Computed values

| Compound | System | Theory | Remark | Result |
|---|---|---|---|---|
| hydrogen-terminated silicon (111) with one hydrogen atom on every surface atom | band of the antisymmetric deformation of CH3 bonded to C (mixed with the scissor of CH2 bonded to C and N; 7 modes per cell) at the reacting site after the step Si-H* + Hf(NEtMe)4 → Si-Hf(NEtMe)3* + HNEtMe, computational cell 1.2 nm² in area | DFT-PBEsol | the product may have lower forms | intensity-weighted mean harmonic frequency 1407 cm-1 |
| gas-phase dissociative ionization e⁻ + SnMe3Br → SnMe3 + Br⁺ + 2 e⁻ | - | CCSD(T)//ωB97X-D3(BJ) | not checked against measurements | thermochemical threshold at 0 K 15.38 eV |
| dissociation of CH2FCl into CHFCl and H in the gas phase | - | CCSD(T)//ωB97X-D3(BJ) | not checked against measurements | D_0 4.20 eV |
| amorphous Si3N4 film surface with NH2 and NH site densities of 4.3 and 4.3 nm⁻², respectively | reaction NH2* + EtOH → OEt* + NH3 (EtOH = ethanol), cell footprint 1.16 nm², gas pressure set to 10 Pa | transition-state theory on r2SCAN+rVV10 | this method missed its lab check on sticking probabilities; its edge-sharing tetrahedra may be unusually reactive; one patch of a glass that a learned potential made; the slab has a lower form; with estimated vibrations | log10 of the net rate per site in s⁻¹ at 150 °C, ignoring competing reactions -10.3; log10 of the net rate per site in s⁻¹ at 250 °C, ignoring competing reactions -8.6; log10 of the net rate per site in s⁻¹ at 350 °C, ignoring competing reactions -7.5; log10 of the net rate per site in s⁻¹ at 450 °C, ignoring competing reactions -6.6 |
| bare TiSi2(001) in the C54 phase | tricarbonyl(trimethylenemethane)ruthenium adsorbed on a full inhibitor layer of butanethiol (bound by BuSH → C4H9S* + H*; 5.1 per nm²), less one molecule per cell,, 1.57 nm² of surface per supercell | optB88-vdW//r2SCAN+rVV10 | not checked against measurements; includes a rearrangement of the surface; the slab has a lower form | adsorption energy for molecular (undissociated) adsorption, negative if favourable -0.60 eV |
| Ti(0001) with one Ti atom 2.2 Å below the surface replaced by Mg | - | RPBE on rescaled rev-vdW-DF2 geometries | the same calculation in rev-vdW-DF2 missed its lab check on pure metals; magnetic, but relaxed without spin | energy to replace one titanium atom with magnesium using the elemental solids as reservoirs 0.69 eV |
| 4H-SiC(000-1) with all other sites capped by H | reaction SiH2(g) + CH3* → CH2(SiH3)* (insertion in a surface bond) at a surface C atom, co-adsorbed H on an adjacent C, slab supercell with 0.98 nm² surface area per side | ωB97M-V//r2SCAN+rVV10 | not checked against measurements | E_a (relative to the adsorbed state) 1.09 eV; reverse barrier 2.95 eV |
| surface dissociation step SiFI2* + * → SiI2* + F* on Co/Si-terminated CoSi(100) | - | rev-vdW-DF2 | not checked against measurements | reaction energy at infinite separation of the adsorbed species 0.17 eV |
| gaseous RhCp(C4H6) | C4H6: butadiene | PBE0-D3(BJ) | - | minimum Rh-C distance from the central atom to a ligand 2.091 Å; maximum Rh-C distance between the central atom and its ligands 2.263 Å; IAO net atomic charge on the central rhodium atom 0.71 e; QTAIM atomic charge q(Rh) at the central atom 0.49 e |
| superlattice built from repeated rutile TiO2/ZrO2 (110) bilayers | alternating 2 and 2 cation layers, zero stress, space group P-1, ideal rutile axes with a ≤ b | DFT (LDA) | the same calculation in PBEsol on the r2SCAN+rVV10 structure missed its lab check | optical dielectric constant along the a axis 5.60; bb component of the electronic dielectric tensor 5.58; c-axis electronic dielectric constant 6.48 |
| Al0.67Sc0.33N (wurtzite), B content 16.7% of cation sites | (0001)-oriented film at +3% biaxial strain, single Al24Sc16B8N48 special quasirandom structure, monodomain | r2SCAN+rVV10 | not checked against measurements | e33 3.09 C/m²; e31 -0.43 C/m²; e15 -0.17 C/m²; piezoelectric stress constant e31,f of a clamped thin film -2.69 C/m² |
| Rh(cyclo[CCHCHCHCH])(CO)2 adsorbed on Rh(111) precovered with 5.7 CO per nm² | 1.57 nm² cell | r2SCAN+rVV10//rev-vdW-DF2 | the same calculation in rev-vdW-DF2 missed its lab check on clean surfaces; a ligand is bound by another atom than usual; the slab's lower magnetic state isn't used | adsorption energy difference from the bare surface (positive if weaker) 0.14 eV |